Computed values

SnY<sub>2</sub>Ge (C2/m, No. 12), SL with (m, n) = (2, 2) | DFT (r2SCAN) | average nearest-neighbor distance around Sn (CN = 9): 3.117 Å | average nearest-neighbor distance around Ge (CN = 9): 3.034 Å